Within Tsu-Esaki tunnelling with the PBEsol/HSE06 barrier and PBEsol band mass, the HfN/HfO2(1.8 nm)/SiO2(0.7 nm) MOS structure whose oxygen plane contains 1 N is found to have a log10 of the gate leakage J_leak of -1.12 A/cm².